{"formula": "Si(100)-(2×1), with one H on each dimer atom", "case": "ordered monolayer of the alkene C8H3F5 (Si-H* + R-CH=CH2 → Si-CH2CH2R*, R = pentafluorophenyl), 3.38 molecules per nm², 2 per cell", "xc": "rev-vdW-DF2", "mean number of bonds to the surface [per molecule]": 1, "mean bond length from the molecule's C to the surface's Si [Å]": 1.91}
{"formula": "amorphous-phase SiO2", "case": "one triplet O2 molecule, at one cell's lowest site, centred 3.11 Å from the nearest atom of the undisturbed glass, closest contact O to O 3.08 Å", "xc": "rev-vdW-DF2 on r2SCAN+rVV10 geometries", "remark": "not checked against measurements; a learned potential made the glass; the search can miss sites where the gas takes an electron or reacts", "solution energy (from the free gas, negative if bound) [eV]": -0.25}
{"formula": "conversion of NH3* and F* into NH2* and HF* over the silicon-terminated (10-11) facet of hexagonal MoSi2", "xc": "optB88-vdW//rev-vdW-DF2", "remark": "the same calculation in rev-vdW-DF2 missed its lab check", "activation barrier from the separately adsorbed reactants [eV]": 1.25}
{"formula": "4H-SiC (P63mc) doped with indium to 3.0×10²¹ cm⁻³ (6.25% of the silicon sites)", "case": "periodic array of neutral dopants, site beside 4 C (hexagonal), at the undoped r2SCAN lattice, site symmetry 3m, no spin-orbit coupling", "xc": "HSE06 on r2SCAN geometries", "remark": "not checked against measurements; another form is close in energy, and other methods may prefer it; its carriers are neither clearly free nor bound", "shift on doping of the fourth-lowest level into which the conduction band edge splits (minority spin) [eV]": 0.551, "spectral weight of the fourth-lowest level into which the conduction band edge splits (minority spin) [%]": 9}
{"formula": "Zn(C2H5)2 on Cl-precovered Rh(111) (6.0 Cl/nm²)", "case": "1.01 nm² cell", "xc": "rev-vdW-DF2", "longest Zn-C bond length within the adsorbate [Å]": 1.99, "longest C-C bond length within the adsorbate [Å]": 1.53}
{"formula": "gas-phase protolysis Mo(CH2CHCH2)Cp(CO)2 + CH3OH → Mo(CH2CHCH2)(CH3O)(CO)2 + CpH", "xc": "ωB97M-V//ωB97X-D3(BJ)", "remark": "this method missed its lab check on transition metals' reaction enthalpies", "reaction enthalpy at 298 K [kJ/mol]": 155.0, "Gibbs energy of reaction at 100 °C and 1 bar [kJ/mol]": 141.1, "Gibbs energy of reaction at 200 °C and 1 bar [kJ/mol]": 137.9, "Gibbs energy of reaction at 300 °C and 1 bar [kJ/mol]": 134.8, "Gibbs energy of reaction at 400 °C and 1 bar [kJ/mol]": 131.7}
{"formula": "TiAl3", "sg": "I4/mmm", "case": "O diffusing interstitially, in the fastest direction, nearly isotropic, under 1 bar each of H2O and H2, as if the solution stayed dilute and no compound formed", "xc": "PBEsol + harmonic transition-state theory on rescaled r2SCAN geometries and vibrations", "remark": "not checked against measurements", "log10 of the permeability in atoms/(m s) (100 °C)": 13.5, "log10 of the permeability in atoms/(m s) (400 °C)": 16.6, "log10 of the permeability in atoms/(m s) (800 °C)": 18.3}
{"formula": "Zn-doped Mo(100) (one substitutional dopant, site 4.6 Å below the surface)", "xc": "r2SCAN+rVV10 on rescaled rev-vdW-DF2 geometries", "remark": "the same calculation in rev-vdW-DF2 missed its lab check on pure metals", "substitution energy (Zn taken from solid Zn, Mo returned to solid Mo) [eV]": 0.88}
{"formula": "Ru(PhEt) adsorbed on Ru(10-15)", "case": "PhEt: ethylbenzene", "xc": "rev-vdW-DF2", "remark": "this method missed its lab check", "formation energy (against Ru(s), CH4(g) and H2(g)) [eV]": 4.98}
{"formula": "amorphous gallium zinc oxide with an atomic Ga:Zn ratio of 1:2", "case": "O atom (neighbours Ga at 1.83 Å (which has 4 O), Ga at 1.94 Å (5 O), Zn at 2.05 Å (5 O); H at 2.29 Å; 2.29 Å from the defect) at interstitial H (charge 0; as H on metal; nearest metals Zn at 1.7 Å, Ga at 1.9 Å, Ga at 2.7 Å, Zn at 2.9 Å and Ga at 2.9 Å)", "xc": "r²SCAN", "remark": "a learned potential made the glass; the structure isn't a minimum in HSE06; this form is never the stable one in HSE06", "isotropic ¹⁷O hyperfine coupling [MHz]": -29.6, "principal ¹⁷O hyperfine value (smallest in size) [MHz]": -9.2, "principal ¹⁷O hyperfine value (middle in size) [MHz]": -9.4, "principal ¹⁷O hyperfine value (largest in size) [MHz]": -70.3}
{"formula": "layered hexagonal ZnO doped with 50 cat% Mg, held flat", "case": "clamped to the wurtzite phase's (0001) plane at -3% biaxial strain, one quasi-random Zn24Mg24O48 cell", "xc": "r²SCAN", "remark": "not checked against measurements", "energy relative to the wurtzite film [meV per formula unit]": 364.2}
{"formula": "normal O site near the interface of an amorphous Al2O3 film on amorphous InGaZn4O7", "case": "3.7 Å into the amorphous InGaZn4O7 from interface 1, total charge +1, reaction: O-H → H on another O, sought towards the channel's middle", "xc": "HSE06", "remark": "one path at one site in one model; the reactants have a lower arrangement; not checked against measurements", "forward barrier [eV]": 0.24, "reaction energy (final less initial state) [eV]": 0.08}